First-principles data

As measured, AlPO4 (berlinite, P3121) has a bulk modulus of 36 GPa (single crystal, isothermal, K' assumed 4, diamond anvil cell XRD).
Task: estimate the r²SCAN result for monoclinic AlPO4 (aluminum orthophosphate) (space group P21/c).
Answer: bulk modulus B 13 GPa

Task: estimate the r²SCAN result for tetragonal Hf3Co4Pd2In3 (space group I4/mmm).
Answer: bulk modulus B 150 GPa